Simulation summary

With transition-state theory with Eckart tunneling on ωB97M-V//ωB97X-D3(BJ), we obtain for the gas-phase abstraction SiBr4 + CH3 → SiBr3 + CH3Br a log10 of the rate constant in cm³ molecule⁻¹ s⁻¹ (200 °C, high-pressure limit) of -22.2.
Calculations on Co(CH₂CHCH₂)(CO)₃* → Co(CH₂CHCH₂)(CO)₂* + CO* on the Co/Si-terminated CoSi(100) surface with 20.5 preadsorbed Co atoms/nm² (1.56 nm² cell) with harmonic transition-state theory on optB88-vdW//rev-vdW-DF2 (remark: the same calculation in rev-vdW-DF2 missed its lab check on clean surfaces' barriers; an adsorbed state may be short-lived; it may split as it lands; the barrier may be far too high, as the top wasn't joined to the reactant; no saddle, as the path falls straight to the products; may be too fast, as any rise to the separated fragments isn't counted) yield a log10 of the forward rate constant in s⁻¹ (200 °C) of 9.9, a log10 of the forward rate constant in s⁻¹ (300 °C) of 10.5 and a log10 of the forward rate constant in s⁻¹ (400 °C) of 11.0.
With DFT-HSE06, we obtain for Ti incorporated on the Zr sublattice adjacent to Hf incorporated on the Zr sublattice (Ti_Zr–Hf_Zr) in m-ZrO₂ (charge -2, spin 1, about C1 symmetry, nucleus: O with 3 Zr at 2.11 to 2.20 Å and 1 Ti at 2.26 Å, 2.26 Å from the atom with the most spin) a principal ¹⁷O hyperfine value (smallest in size) of 0.29 MHz, a principal ¹⁷O hyperfine value (middle in size) of 2.29 MHz, a principal ¹⁷O hyperfine value (largest in size) of 3.47 MHz and a core-polarization part of the isotropic ¹⁷O hyperfine coupling of 0.36 MHz.
With DD-PBE0 on HSE06 geometries, we obtain for Ru incorporated on the Ga sublattice (Ru_Ga) in wurtzite GaN in P6₃mc (charge +2, spin 1/2, about Cs symmetry, nucleus: N with 1 Ru at 1.88 Å and 3 Ga at 2.02 to 2.07 Å, 1.88 Å from the atom with the most spin) an isotropic ¹⁴N hyperfine coupling a of 0.33 MHz, an axial ¹⁴N hyperfine coupling b (A∥ = a + 2b) of 4.10 MHz, a quadrupole coupling eQVzz/h of ¹⁴N of 1.30 MHz and a net spin on the atom (in its Voronoi cell) of 0.062 electrons.
With HSE06 on r²SCAN geometries, we obtain for an O atom (bonded to 1 In, 2 Ga and 1 Zn; 3.32 Å from the defect) at an O vacancy (charge 0; the missing O was bonded to 2 Ga and 2 Zn; nearest metals Ga at 1.5 Å, Zn at 1.6 Å, Zn at 2.3 Å, Ga at 2.7 Å and Ga at 3.5 Å) in amorphous mixed oxide of indium, gallium and zinc in the atomic proportions 1:3:6 (remark: such values missed their lab check; a learned potential made the glass) a quadrupole coupling C_Q of ¹⁷O of -1.41 MHz.
With transition-state theory on r²SCAN+rVV10, we obtain for a Zn adatom on bare NiAl(110) (remark: this method missed its lab check on barriers; a lower route may have been missed) a rate per path of hopping in the second easiest direction (25 °C) of 3500 s⁻¹, a rate per path of hopping in the second easiest direction (100 °C) of 220000 s⁻¹, a rate per path of hopping in the second easiest direction (250 °C) of 2.4e+07 s⁻¹ and a rate per path of hopping in the second easiest direction (400 °C) of 3.2e+08 s⁻¹.
With r²SCAN molecular dynamics, we obtain for the As PKA in AlAs in F-43m (bonded to 4 Al, 144-atom cell at 0 K, kicked along [1 0.08 0.09], 55° from pointing at a bonded neighbour, on a line that passes 1.5 Å from the Al atom 4.5 Å ahead, one trajectory after a recoil of 14.3 eV) a time of the highest potential energy of 165.4 fs, a distance of the struck atom from its site (at the highest potential energy) of 3.68 Å, a closest Al-Al approach in the cell of 2.61 Å, a closest Al-As approach in the cell of 2.08 Å and a closest As-As approach in the cell of 2.15 Å.
Calculations on S in an interstitial position (Sᵢ) in RhAl in Pm-3m (most stable site, S next to 2 Al and 4 Rh, S taken from S2 gas) with RPBE on rescaled r²SCAN geometries (remark: not checked against measurements; the small cell strains the interstitial, raising its energy) yield a solution energy (without zero-point energy) of 4.69 eV and a solution energy (with zero-point energy from r2SCAN) of 4.75 eV.
With r²SCAN+rVV10, we obtain for Zn and Ti co-doped wurtzite GaN (16.7% and 16.7% of cation sites, respectively) ((0001) film at 0% biaxial strain, one quasi-random Ga32Zn8Ti8N48 cell) a mean bond length of Ti of 1.924 Å.
Calculations on Ti incorporated on the Hf sublattice adjacent to F incorporated on the O sublattice (Ti_Hf–F_O) in hafnon (HfSiO₄) (charge 0, Cs symmetry, local vibrational mode: the only one, mainly a stretch of Si-F, in a phonon gap) with DFT-r2SCAN (remark: its lab check passed, but had no case like this) yield an isotope shift of the harmonic wavenumber (³⁰Si in place of ²⁸Si at a Si 1.65 Å from the defect's F) of -9.0 cm-1.
Calculations on an In atom (bonded to 6 O; to 5 O without the defect; 2.70 Å from the defect) at interstitial H (charge -1; as a hydroxyl; nearest metals In at 2.5 Å, Zn at 2.6 Å, In at 2.7 Å, In at 2.7 Å and Zn at 2.8 Å) in amorphous In-Ga-Zn oxide (In:Ga:Zn = 1:2:1) with HSE06 on r²SCAN geometries (remark: such values missed their lab check, which had only other elements; a learned potential made the glass; it may ionize in a larger cell; metals trap two of the electrons, and in HSE06 such forms are almost never as stable as charge +1; includes a lasting rearrangement of the glass) yield a quadrupole coupling C_Q of ¹¹⁵In of 251 MHz.
Calculations on the reaction F* + H* → HF(g) (recombinative desorption) at the two atoms of one dimer (Ge-F and Ge-H) on otherwise H-covered Ge(001)-2×1 (2.56 nm² cell) with HSE06-D3(BJ)//r²SCAN+rVV10 (remark: not checked against measurements) yield a reaction energy (to the separated products) of 1.63 eV, a reaction energy (to the adsorbed products, before desorption) of 1.36 eV and a desorption energy of the gaseous product of 0.27 eV.